- RuCo4InGa2 (I4/mmm): PET-OMat-S (machine-learned potential) (remark: doubtful: the cell and its end members may not have kept one structure) mixing enthalpy with respect to P4/mmm RuCo4Ga3 and P4/mmm RuCo4In3 36.69 meV/atom